{"compound": "rhombohedral KBa3Sr4Ta2V6O24", "space_group": "R-3m", "method": "r2SCAN", "calculated E_g [eV]": 0.00}
{"compound": "orthorhombic tungsten(IV) oxide", "space_group": "Pbcn", "method": "r2SCAN+U", "enthalpy of formation [eV/atom]": -1.94, "lab value": "WO2 (P21/c): formation enthalpy -587 kJ/mol, or -2.03 eV/atom"}
{"compound": "triclinic In2TeSe5", "space_group": "P1", "method": "r2SCAN+rVV10", "atomic volume [Å^3/atom]": 29.8}
{"compound": "hexagonal Y2PtAs2", "space_group": "P63mc", "system": "compare: mixture", "method": "LDA against the same mixture relaxed again", "LDA energy relative to the mixture of competing phases [meV/atom]": 29}